Calculated properties

| crystal | symmetry | method | net magnetization [Bohr magnetons per atom] |
|---|---|---|---|
| SrSO$_4$ | P2$_1$/c | r²SCAN | 0.00 |
| Ti$_6$TaSnO | Pmn2$_1$ | r²SCAN | 0.00 |
| LaCuO$_3$ | Pm-3m | r2SCAN+U | 0.00 |
| Co$_7$Al$_3$ | C2/m | r²SCAN | 1.06 |